Relaxed structures from a DFT study of Cl on O's site next to Ga on Al's site in Al2O3 (R-3c)

They can include metastable forms and reference structures, such as a clean host or a free molecule. Learned potentials proposed many of the starting structures, and made any amorphous part.

A periodic cell (Al75ClGaO113, charge +2, net moment 1 μB), relaxed in HSE06:
190
Lattice="4.7529 10.9763 -4.3267 7.1293 -9.6043 -4.3267 -11.8822 -1.372 -4.3267" pbc="T T T"
O -0.733 -1.476 -11.9
O 1.643 0.112 -11.9
O -0.937 1.37 -11.906
Al -0.009 0.019 -11.064
Al -0.011 -2.684 -10.608
Al 2.364 1.348 -10.568
Al -2.38 1.369 -10.59
O -4.014 -1.265 -9.752
O -4.021 1.252 -9.759
O -1.659 -5.369 -9.721
O -3.831 -4.128 -9.73
O 0.959 -3.997 -9.747
O -1.632 -2.872 -9.71
O 3.119 -2.847 -9.725
O 5.483 -1.257 -9.733
O 0.733 -1.24 -9.738
O -1.454 0.001 -9.747
O 3.3 0.002 -9.734
O 0.716 1.273 -9.728
O 5.469 1.272 -9.749
O -1.666 2.853 -9.733
O 3.04 2.855 -9.705
O -3.843 4.112 -9.73
O 0.814 4.154 -9.659
O -1.687 5.38 -9.725
Ga 0.15 -5.525 -9.256
Al -4.77 -5.505 -8.891
Al -2.37 -1.364 -8.917
Al 2.383 -1.358 -8.895
Al 7.129 -1.372 -8.893
Al -4.75 2.726 -8.923
Al -0.042 2.732 -8.857
Al 4.735 2.739 -8.884
Al -2.389 6.864 -8.879
Al -4.784 -8.243 -8.422
Al -2.442 -4.103 -8.42
Al 2.409 -4.084 -8.396
Al -4.74 -0.021 -8.445
Al 0.01 0.013 -8.425
Al 4.757 0.004 -8.408
Al 9.501 0.003 -8.421
Al -2.383 4.118 -8.411
Al -4.749 8.233 -8.412
Al 2.374 4.114 -8.328
O -0.92 -9.657 -7.594
Cl -0.793 -6.827 -7.579
O -5.491 -6.75 -7.564
O 1.397 -5.422 -7.569
O -5.49 -4.223 -7.568
O 4.031 -4.225 -7.565
O -3.116 -2.621 -7.587
O 1.661 -2.616 -7.564
O 6.41 -2.633 -7.566
O -5.666 -1.391 -7.6
O 3.84 -1.368 -7.568
O 8.59 -1.37 -7.569
O -0.911 -1.349 -7.572
O -3.096 -0.114 -7.589
O 1.653 -0.108 -7.57
O 6.405 -0.112 -7.581
O -5.457 1.466 -7.624
O -0.724 1.48 -7.568
O 4.02 1.489 -7.575
O 8.772 1.484 -7.592
O -3.288 2.734 -7.579
O 6.201 2.746 -7.582
O 4.029 4.006 -7.557
O 8.771 4.004 -7.583
O -7.85 5.597 -7.554
O -3.102 5.597 -7.564
O -5.675 6.872 -7.581
O -0.924 6.854 -7.562
O -3.104 8.112 -7.566
O -3.155 -8.364 -7.545
O -3.332 -5.483 -7.539
O 1.442 2.748 -7.547
O -5.49 4.006 -7.545
O -0.749 3.998 -7.546
O 1.641 5.6 -7.535
O -0.857 -4.085 -7.305
Al -7.106 1.339 -6.833
Al 7.129 1.373 -6.751
Al -7.144 -6.874 -6.728
Al 2.361 -6.856 -6.742
Al -4.753 -2.738 -6.734
Al 4.767 -2.743 -6.727
Al 9.5 -2.738 -6.749
Al 0.076 -2.605 -6.691
Al -2.355 1.358 -6.735
Al 2.373 1.375 -6.726
Al -4.732 5.511 -6.748
Al -0.015 5.483 -6.711
Al 4.761 5.489 -6.719
Al -2.371 9.578 -6.717
Al -2.678 -6.898 -6.57
Al 2.374 -9.611 -6.254
Al 4.747 -5.49 -6.25
Al -7.129 -1.426 -6.286
Al -2.387 -1.357 -6.298
Al 7.13 -1.372 -6.255
Al -9.514 2.707 -6.264
Al -4.679 2.713 -6.302
Al -4.838 -5.438 -6.236
Al 2.42 -1.351 -6.244
Al -0.001 2.748 -6.228
Al 4.757 2.74 -6.248
Al -2.368 6.859 -6.239
Al 2.372 6.858 -6.223
Al 7.135 6.866 -6.231
Al 0.036 -5.371 -6.055
O -1.467 -2.789 -5.461
O -6.318 0.011 -5.48
O -6.317 2.482 -5.484
O 3.085 -8.115 -5.427
O 5.665 -6.863 -5.414
O 0.906 -6.839 -5.398
O -1.678 -5.608 -5.35
O 3.088 -5.594 -5.42
O 7.866 -5.609 -5.397
O -8.779 -4.001 -5.396
O -4.036 -4.008 -5.398
O 5.478 -4.01 -5.405
O -6.204 -2.761 -5.411
O 3.309 -2.737 -5.403
O -8.773 -1.489 -5.416
O -3.996 -1.511 -5.421
O 0.747 -1.461 -5.392
O 5.487 -1.488 -5.414
O -1.638 0.092 -5.417
O 3.112 0.121 -5.41
O -8.547 1.316 -5.436
O -3.802 1.348 -5.428
O 0.924 1.375 -5.4
O 5.68 1.365 -5.426
O -1.65 2.625 -5.4
O 3.109 2.637 -5.402
O -4.051 4.224 -5.4
O 0.725 4.229 -5.393
O 5.48 4.229 -5.407
O -1.46 5.486 -5.397
O 3.302 5.49 -5.399
O 0.725 6.749 -5.396
O 5.481 6.75 -5.403
O 3.106 8.342 -5.405
O 0.921 9.6 -5.417
O 0.772 -3.932 -5.346
Al 4.736 -8.238 -4.581
Al -9.529 -0.021 -4.574
Al -4.664 -0.044 -4.582
Al 0.001 0.011 -4.561
Al 4.764 -0.003 -4.587
Al -2.38 4.114 -4.565
Al 2.374 4.117 -4.57
Al 4.758 8.239 -4.576
Al -2.414 -4.135 -4.523
Al 2.425 -4.107 -4.534
Al -7.015 1.068 -4.24
Al 2.374 -6.86 -4.084
Al -4.764 -2.76 -4.084
Al 4.757 -2.739 -4.089
Al -2.369 1.378 -4.087
Al 2.375 1.365 -4.09
Al -0.001 5.485 -4.074
Al 4.76 5.495 -4.099
Al 0.047 -2.748 -4.023
O -3.099 -2.86 -3.254
O -5.475 -1.266 -3.253
O -0.734 -1.278 -3.264
O -3.283 -0.008 -3.255
O -5.468 1.239 -3.281
O 4.033 1.241 -3.269
O -3.123 2.859 -3.254
O 1.65 -5.371 -3.243
O -0.917 -4.114 -3.243
O 3.839 -4.117 -3.241
O 1.673 -2.85 -3.214
O 4.024 -1.266 -3.249
O 1.452 0 -3.241
O -0.729 1.254 -3.246
O 1.654 2.851 -3.239
O -0.925 4.111 -3.24
O 3.845 4.123 -3.231
O 1.656 5.368 -3.234
Al -2.376 -1.377 -2.403
Al 2.379 -1.363 -2.392
Al -0.007 2.74 -2.407
Al -0.002 0.001 -1.922
O 0.917 -1.366 -1.084
O -1.652 -0.115 -1.093
O 0.72 1.484 -1.083

A periodic cell (Al75ClGaO113, charge +1), relaxed in HSE06:
190
Lattice="4.7529 10.9763 -4.3267 7.1293 -9.6043 -4.3267 -11.8822 -1.372 -4.3267" pbc="T T T"
O -0.731 -1.475 -11.903
O 1.642 0.111 -11.901
O -0.939 1.369 -11.901
Al -0.011 0.015 -11.059
Al -0.007 -2.694 -10.608
Al 2.36 1.347 -10.568
Al -2.384 1.365 -10.582
O 0.987 -4.006 -9.776
O -1.68 -5.387 -9.747
O -3.828 -4.121 -9.722
O -1.633 -2.868 -9.729
O 3.129 -2.844 -9.727
O -4.017 -1.266 -9.743
O 5.483 -1.256 -9.735
O 0.732 -1.243 -9.741
O -1.459 -0.004 -9.741
O 3.298 -0.001 -9.736
O -4.026 1.253 -9.75
O 0.711 1.268 -9.727
O 5.465 1.273 -9.75
O 3.03 2.849 -9.694
O -1.669 2.851 -9.73
O -3.845 4.112 -9.733
O 0.808 4.152 -9.657
O -1.687 5.379 -9.726
Ga 0.096 -5.429 -9.094
Al -4.756 -5.494 -8.89
Al -2.372 -1.38 -8.9
Al 2.379 -1.367 -8.893
Al 7.129 -1.372 -8.89
Al -4.754 2.732 -8.911
Al -0.044 2.727 -8.855
Al 4.733 2.747 -8.888
Al -2.391 6.864 -8.883
Al -4.785 -8.242 -8.421
Al -2.373 -4.123 -8.389
Al 2.418 -4.091 -8.399
Al -4.74 -0.019 -8.434
Al 0.003 0 -8.419
Al 4.753 0.004 -8.409
Al 9.5 0.001 -8.416
Al -2.388 4.115 -8.409
Al -4.751 8.233 -8.42
Al 2.372 4.124 -8.331
O -0.918 -9.666 -7.605
Cl -0.798 -6.895 -7.56
O -5.495 -6.75 -7.562
O 1.471 -5.463 -7.559
O -5.492 -4.222 -7.565
O 4.041 -4.225 -7.564
O -3.095 -2.639 -7.571
O 1.655 -2.625 -7.569
O 6.407 -2.632 -7.566
O -5.666 -1.395 -7.6
O -0.917 -1.367 -7.577
O 3.835 -1.368 -7.569
O 8.587 -1.372 -7.568
O -3.1 -0.123 -7.577
O 1.649 -0.108 -7.576
O 6.401 -0.111 -7.578
O -5.465 1.47 -7.611
O -0.73 1.475 -7.566
O 4.019 1.489 -7.575
O 8.769 1.482 -7.584
O -3.295 2.735 -7.574
O 6.2 2.747 -7.581
O -5.483 4.006 -7.561
O 4.025 4.008 -7.559
O 8.766 4.001 -7.578
O -7.852 5.6 -7.562
O -3.104 5.598 -7.568
O -5.672 6.874 -7.589
O -0.926 6.853 -7.564
O -3.105 8.111 -7.571
O -3.159 -8.366 -7.54
O -3.335 -5.49 -7.537
O -0.732 -4.216 -7.519
O 1.439 2.748 -7.548
O -0.752 3.997 -7.547
O 1.639 5.605 -7.542
Al -7.115 1.359 -6.823
Al -7.148 -6.874 -6.728
Al 2.374 -6.863 -6.741
Al -4.741 -2.739 -6.736
Al 0.008 -2.707 -6.728
Al 4.762 -2.738 -6.727
Al 9.5 -2.744 -6.732
Al -2.368 1.356 -6.732
Al 2.372 1.37 -6.729
Al 7.125 1.372 -6.744
Al -4.737 5.507 -6.748
Al -0.012 5.483 -6.714
Al 4.756 5.496 -6.723
Al -2.373 9.577 -6.721
Al -2.681 -6.892 -6.564
Al 2.372 -9.614 -6.255
Al -7.128 -1.424 -6.291
Al -2.359 -1.38 -6.257
Al -9.51 2.713 -6.265
Al -4.71 2.73 -6.279
Al 4.751 -5.487 -6.246
Al -4.837 -5.436 -6.236
Al 2.384 -1.368 -6.249
Al 7.135 -1.376 -6.248
Al -0.003 2.745 -6.229
Al 4.754 2.743 -6.25
Al -2.367 6.858 -6.241
Al 2.369 6.861 -6.236
Al 7.128 6.865 -6.241
Al 0.027 -5.364 -6.13
O -6.313 0.017 -5.487
O -6.354 2.538 -5.462
O 3.086 -8.119 -5.424
O 5.666 -6.863 -5.408
O 0.903 -6.836 -5.402
O -1.682 -5.603 -5.37
O 3.099 -5.596 -5.407
O 7.865 -5.611 -5.397
O -8.782 -4.003 -5.406
O -4.035 -4.006 -5.397
O 5.484 -4.007 -5.402
O 0.758 -3.95 -5.369
O -6.206 -2.76 -5.412
O -1.446 -2.742 -5.398
O 3.305 -2.741 -5.406
O -8.773 -1.493 -5.421
O -3.998 -1.511 -5.417
O 0.732 -1.469 -5.41
O 5.485 -1.488 -5.415
O -1.64 0.106 -5.411
O 3.106 0.113 -5.416
O -8.553 1.306 -5.447
O -3.809 1.357 -5.421
O 0.923 1.373 -5.403
O 5.677 1.366 -5.424
O -1.648 2.628 -5.4
O 3.106 2.635 -5.407
O -4.032 4.228 -5.404
O 0.724 4.228 -5.398
O 5.478 4.229 -5.409
O -1.456 5.487 -5.398
O 3.298 5.491 -5.404
O 0.723 6.749 -5.398
O 5.479 6.75 -5.406
O 3.103 8.344 -5.405
O 0.918 9.603 -5.412
Al 4.735 -8.237 -4.574
Al -9.527 -0.024 -4.577
Al -4.66 -0.044 -4.581
Al 0.004 0.003 -4.567
Al 4.758 -0.004 -4.591
Al -2.374 4.112 -4.564
Al 2.374 4.12 -4.572
Al 4.756 8.239 -4.577
Al -2.387 -4.103 -4.549
Al 2.404 -4.105 -4.543
Al -7.005 1.076 -4.254
Al 2.368 -6.855 -4.088
Al -4.76 -2.762 -4.083
Al 0.004 -2.729 -4.068
Al 4.754 -2.744 -4.091
Al -2.361 1.378 -4.087
Al 2.376 1.366 -4.093
Al 0 5.488 -4.077
Al 4.757 5.497 -4.095
O -5.475 -1.27 -3.252
O 4.021 -1.268 -3.254
O -3.28 -0.009 -3.253
O -5.46 1.228 -3.281
O 4.036 1.245 -3.272
O 1.646 -5.371 -3.243
O -0.92 -4.113 -3.24
O 3.832 -4.116 -3.241
O -3.108 -2.858 -3.24
O 1.653 -2.85 -3.232
O -0.726 -1.256 -3.24
O 1.456 0.002 -3.246
O -0.724 1.261 -3.244
O -3.106 2.854 -3.247
O 1.653 2.851 -3.242
O -0.919 4.113 -3.238
O 3.836 4.119 -3.249
O 1.65 5.37 -3.243
Al -2.373 -1.377 -2.4
Al 2.371 -1.37 -2.404
Al -0.003 2.742 -2.405
Al -0.006 0 -1.926
O 0.918 -1.365 -1.085
O -1.655 -0.111 -1.085
O 0.719 1.481 -1.081

A periodic cell (Al75ClGaO113, charge -1), relaxed in HSE06:
190
Lattice="4.7529 10.9763 -4.3267 7.1293 -9.6043 -4.3267 -11.8822 -1.372 -4.3267" pbc="T T T"
O -0.721 -1.462 -11.902
O 1.645 0.124 -11.904
O -0.929 1.382 -11.881
Al -0.001 0.005 -11.059
Al 0.009 -2.734 -10.579
Al -2.38 1.372 -10.563
Al 2.377 1.374 -10.581
O 3.075 -2.848 -9.751
O 5.488 -1.248 -9.752
O 3.296 -0.012 -9.766
O 5.488 1.257 -9.766
O -1.623 -5.316 -9.669
O -3.826 -4.08 -9.68
O 0.924 -4.114 -9.727
O -1.637 -2.83 -9.724
O -3.996 -1.27 -9.743
O 0.724 -1.252 -9.739
O -1.455 0.006 -9.731
O -4.02 1.261 -9.728
O 0.727 1.264 -9.734
O -1.651 2.849 -9.744
O 3.099 2.858 -9.733
O -3.818 4.103 -9.735
O 0.924 4.122 -9.726
O -1.653 5.381 -9.739
Al -4.741 -5.484 -8.889
Al 0.021 -5.482 -8.869
Al -2.367 -1.369 -8.89
Al 2.375 -1.372 -8.915
Al 7.137 -1.385 -8.896
Al -4.771 2.748 -8.885
Al 4.75 2.725 -8.909
Al -0.01 2.756 -8.897
Al -2.368 6.863 -8.893
Al -4.743 -8.221 -8.353
Al -2.372 -4.106 -8.392
Al 2.374 -4.121 -8.425
Al -4.74 -0.001 -8.419
Al -0.002 0 -8.42
Al 4.772 -0.033 -8.449
Al 9.522 0.01 -8.423
Al -2.396 4.116 -8.419
Al 2.382 4.128 -8.378
Al -4.755 8.244 -8.417
O 4.05 1.441 -7.676
O -0.925 -9.596 -7.579
O -3.101 -8.34 -7.553
O -0.728 -6.744 -7.553
O -3.294 -5.487 -7.554
O 1.454 -5.484 -7.558
O -5.476 -4.237 -7.561
O 4 -4.226 -7.561
O -3.094 -2.627 -7.556
O 1.636 -2.649 -7.579
O 6.414 -2.636 -7.57
O -5.642 -1.394 -7.582
O -0.918 -1.366 -7.573
O 3.842 -1.412 -7.612
O 8.595 -1.348 -7.573
O -3.103 -0.115 -7.573
O 1.661 -0.144 -7.604
O 6.41 -0.126 -7.582
O -5.481 1.471 -7.57
O -0.745 1.475 -7.575
O 8.785 1.482 -7.569
O -3.308 2.741 -7.571
O 1.446 2.724 -7.582
O 6.222 2.721 -7.571
O -5.475 4.005 -7.565
O -0.76 3.997 -7.62
O 4.057 4.007 -7.57
O 8.761 3.996 -7.559
O -3.122 5.61 -7.592
O 1.631 5.62 -7.556
O -5.663 6.884 -7.561
O -0.932 6.87 -7.578
O -3.106 8.135 -7.58
O -5.48 -6.749 -7.548
O -0.726 -4.223 -7.548
O -7.832 5.643 -7.532
O -7.956 2.797 -7.425
Al 2.411 1.325 -6.829
Al -7.125 -6.875 -6.722
Al -2.373 -6.854 -6.707
Al 2.361 -6.871 -6.728
Al -4.744 -2.754 -6.726
Al 4.773 -2.753 -6.744
Al -0.015 -2.746 -6.73
Al 9.514 -2.691 -6.716
Al 7.149 1.346 -6.732
Al -7.136 1.366 -6.731
Al -2.4 1.368 -6.732
Al -4.759 5.491 -6.74
Al -0.076 5.483 -6.706
Al 4.789 5.559 -6.705
Al -2.375 9.618 -6.748
Al 2.375 -9.607 -6.257
Al 2.375 -1.474 -6.281
Al -7.127 -1.385 -6.256
Al -2.383 -1.373 -6.251
Al 7.149 -1.384 -6.254
Al -0.044 2.705 -6.257
Al 4.807 2.702 -6.265
Al -2.414 6.89 -6.256
Al 2.375 6.94 -6.257
Al -4.753 -5.487 -6.239
Al -0.002 -5.487 -6.236
Al 4.687 -5.451 -6.248
Al -4.765 2.747 -6.243
Al -9.431 2.895 -6.244
Al 7.184 6.87 -6.245
O 0.933 1.287 -5.471
O 3.304 2.172 -5.485
O 3.091 -8.127 -5.402
O 0.916 -6.869 -5.406
O -1.649 -5.6 -5.394
O 3.079 -5.61 -5.398
O 7.842 -5.611 -5.375
O -8.751 -3.982 -5.416
O -4.02 -4.002 -5.402
O 0.731 -4.008 -5.41
O 5.485 -4.014 -5.396
O 3.312 -2.807 -5.421
O -6.199 -2.743 -5.407
O -1.462 -2.736 -5.419
O -8.786 -1.471 -5.416
O -4.027 -1.483 -5.408
O 0.719 -1.505 -5.425
O 5.512 -1.523 -5.416
O 3.168 -0.146 -5.411
O -6.412 0.105 -5.414
O -1.662 0.103 -5.409
O 5.742 1.323 -5.425
O -8.597 1.393 -5.398
O -3.854 1.358 -5.413
O -6.373 2.627 -5.352
O -1.697 2.6 -5.408
O -4.029 4.229 -5.406
O 0.339 4.234 -5.412
O 5.468 4.222 -5.401
O -1.565 5.568 -5.399
O 3.515 5.886 -5.402
O 0.735 6.746 -5.401
O 5.622 6.805 -5.391
O 3.113 8.425 -5.42
O 0.917 9.61 -5.412
O 5.591 -6.833 -5.349
Ga 2.445 4.149 -5.335
Al -2.366 -4.109 -4.563
Al 2.367 -4.129 -4.557
Al 4.833 -0.057 -4.582
Al -9.515 0.018 -4.576
Al -4.771 -0.006 -4.572
Al -0.016 -0.015 -4.581
Al -2.366 4.138 -4.58
Al 4.769 8.213 -4.578
Al 4.724 -8.236 -4.539
Al 2.522 1.072 -4.262
Al 2.363 -6.867 -4.08
Al 4.759 -2.773 -4.089
Al -4.752 -2.745 -4.088
Al 0.012 -2.735 -4.101
Al -7.136 1.383 -4.089
Al -2.408 1.375 -4.096
Al 0.055 5.462 -4.04
Al 4.716 5.481 -4.041
O -0.909 -4.083 -3.299
O 1.669 -2.856 -3.265
O -5.483 -1.262 -3.259
O -0.728 -1.252 -3.254
O 1.46 -0.053 -3.27
Cl 1.597 2.792 -3.347
O 1.66 -5.377 -3.244
O 3.843 -4.134 -3.239
O -3.104 -2.831 -3.244
O 4.054 -1.298 -3.229
O -3.311 0.004 -3.249
O -0.775 1.249 -3.225
O 4.064 1.192 -3.249
O -5.488 1.251 -3.241
O -3.128 2.852 -3.238
O -0.983 4.123 -3.194
O 1.605 5.465 -3.099
Al 2.39 -1.394 -2.401
Al -2.377 -1.34 -2.404
Al -0.234 2.727 -2.257
Al -0.001 -0.013 -1.923
O 0.928 -1.369 -1.086
O -1.657 -0.078 -1.083
O 0.673 1.475 -1.045

A periodic cell (Al75ClGaO113, charge +2, net moment 1 μB), relaxed in DD-r2SCAN (32.2% exact exchange):
190
Lattice="4.7188 10.8976 -4.2966 7.0782 -9.5354 -4.2966 -11.797 -1.3622 -4.2966" pbc="T T T"
O -0.731 -1.465 -11.816
O 1.629 0.111 -11.817
O -0.931 1.361 -11.822
Al -0.011 0.02 -10.984
Al -0.015 -2.663 -10.534
Al 2.346 1.341 -10.495
Al -2.363 1.36 -10.515
O -1.651 -5.331 -9.664
O -3.816 -4.101 -9.672
O 0.939 -3.971 -9.673
O 3.09 -2.826 -9.656
O -3.985 -1.259 -9.68
O 0.725 -1.231 -9.67
O 5.44 -1.248 -9.665
O -1.446 0.001 -9.675
O 3.273 0.003 -9.665
O -3.991 1.243 -9.689
O 0.71 1.267 -9.661
O 5.428 1.263 -9.681
O -1.653 2.834 -9.665
O -3.819 4.084 -9.662
O -1.675 5.344 -9.658
O -1.627 -2.851 -9.646
O 3.018 2.841 -9.64
O 0.812 4.129 -9.595
Ga 0.145 -5.497 -9.214
Al -4.716 2.706 -8.861
Al -4.746 -5.468 -8.83
Al -2.352 -1.353 -8.843
Al 7.075 -1.361 -8.833
Al 2.361 -1.347 -8.831
Al -0.041 2.716 -8.796
Al 4.698 2.717 -8.819
Al -2.374 6.816 -8.817
Al -4.752 -8.184 -8.365
Al -2.45 -4.076 -8.396
Al -4.704 -0.023 -8.384
Al 0.008 0.015 -8.366
Al 4.719 0.004 -8.351
Al 9.431 0.006 -8.363
Al -2.367 4.09 -8.353
Al -4.718 8.174 -8.355
Al 2.382 -4.051 -8.334
Al 2.354 4.093 -8.275
O -5.418 1.454 -7.572
O -0.915 -9.588 -7.541
O -3.134 -8.301 -7.494
Cl -0.786 -6.779 -7.534
O -5.453 -6.7 -7.512
O -3.307 -5.441 -7.494
O 1.38 -5.383 -7.515
O -5.452 -4.191 -7.516
O 3.996 -4.193 -7.513
O -3.084 -2.615 -7.528
O 1.636 -2.596 -7.506
O 6.358 -2.614 -7.516
O -5.624 -1.384 -7.547
O 3.808 -1.359 -7.516
O 8.525 -1.359 -7.519
O -0.903 -1.339 -7.517
O -3.074 -0.119 -7.53
O 1.64 -0.103 -7.518
O 6.355 -0.109 -7.527
O -0.72 1.471 -7.515
O 3.989 1.479 -7.523
O 8.707 1.474 -7.536
O -3.264 2.714 -7.526
O 1.431 2.733 -7.497
O 6.156 2.727 -7.526
O -5.455 3.978 -7.49
O -0.744 3.973 -7.497
O 3.998 3.982 -7.51
O 8.706 3.978 -7.528
O -7.795 5.556 -7.504
O -3.084 5.556 -7.51
O 1.63 5.566 -7.49
O -5.636 6.822 -7.526
O -0.919 6.806 -7.511
O -3.085 8.054 -7.512
O -0.84 -4.066 -7.301
Al -7.055 1.327 -6.786
Al -7.094 -6.822 -6.68
Al 2.347 -6.81 -6.696
Al -4.716 -2.718 -6.684
Al 4.728 -2.723 -6.681
Al 9.428 -2.718 -6.717
Al -2.339 1.345 -6.687
Al 2.354 1.37 -6.679
Al 7.077 1.364 -6.701
Al -0.014 5.447 -6.668
Al -4.701 5.472 -6.699
Al 4.724 5.454 -6.673
Al -2.356 9.509 -6.669
Al 0.065 -2.574 -6.614
Al -2.658 -6.845 -6.529
Al -4.644 2.692 -6.261
Al 2.355 -9.542 -6.211
Al -4.803 -5.395 -6.192
Al 4.708 -5.449 -6.208
Al -7.079 -1.419 -6.243
Al -2.356 -1.357 -6.229
Al 7.073 -1.358 -6.216
Al 2.4 -1.337 -6.199
Al -9.449 2.686 -6.226
Al -0.005 2.731 -6.187
Al 4.722 2.722 -6.205
Al -2.355 6.81 -6.196
Al 2.352 6.812 -6.188
Al 7.08 6.818 -6.19
Al 0.055 -5.35 -6.006
O 3.064 -8.057 -5.388
O 0.903 -6.8 -5.357
O 5.621 -6.811 -5.375
O 3.061 -5.551 -5.383
O 7.808 -5.567 -5.361
O -8.719 -3.973 -5.359
O -4.003 -3.976 -5.362
O 5.434 -3.981 -5.368
O -6.161 -2.742 -5.373
O -1.433 -2.743 -5.4
O 3.282 -2.715 -5.365
O -8.71 -1.478 -5.377
O -3.968 -1.5 -5.381
O 5.445 -1.476 -5.377
O -6.274 0.007 -5.443
O -1.624 0.1 -5.374
O 3.091 0.124 -5.374
O -8.488 1.305 -5.401
O -3.776 1.339 -5.39
O 0.916 1.371 -5.363
O 5.639 1.356 -5.388
O -6.27 2.459 -5.45
O -1.642 2.612 -5.364
O 3.087 2.623 -5.366
O -4.03 4.194 -5.361
O 0.717 4.201 -5.359
O 5.44 4.199 -5.37
O -1.454 5.448 -5.36
O 3.275 5.452 -5.363
O 0.718 6.702 -5.361
O 5.44 6.703 -5.364
O 3.082 8.283 -5.366
O 0.911 9.534 -5.378
O -1.657 -5.549 -5.331
O 0.762 -3.904 -5.317
O 0.75 -1.437 -5.347
Al 4.729 -0.001 -4.554
Al 4.701 -8.177 -4.546
Al -2.381 -4.078 -4.503
Al 2.4 -4.071 -4.502
Al -9.463 -0.022 -4.543
Al -4.631 -0.044 -4.55
Al 0.002 0.02 -4.522
Al -2.367 4.087 -4.534
Al 2.354 4.09 -4.541
Al 4.721 8.181 -4.544
Al -6.966 1.056 -4.212
Al 2.357 -6.811 -4.054
Al -4.729 -2.74 -4.054
Al 4.719 -2.718 -4.061
Al -2.352 1.37 -4.06
Al 2.358 1.358 -4.063
Al -0.006 5.447 -4.051
Al 4.724 5.456 -4.075
Al 0.023 -2.715 -4.001
O -5.43 1.231 -3.259
O 1.634 -5.332 -3.223
O -0.911 -4.082 -3.217
O 3.808 -4.085 -3.218
O -3.08 -2.834 -3.225
O 1.65 -2.827 -3.195
O -5.438 -1.257 -3.23
O -0.726 -1.253 -3.224
O 3.992 -1.257 -3.227
O -3.261 -0.005 -3.232
O 1.444 0.007 -3.216
O 4.004 1.233 -3.248
O -0.726 1.254 -3.222
O -3.103 2.84 -3.232
O 1.64 2.833 -3.218
O -0.921 4.084 -3.217
O 3.818 4.094 -3.208
O 1.64 5.331 -3.217
Al -2.36 -1.363 -2.383
Al 2.357 -1.353 -2.377
Al -0.01 2.724 -2.39
Al -0.006 0.002 -1.907
O 0.909 -1.354 -1.073
O -1.643 -0.11 -1.08
O 0.712 1.475 -1.074
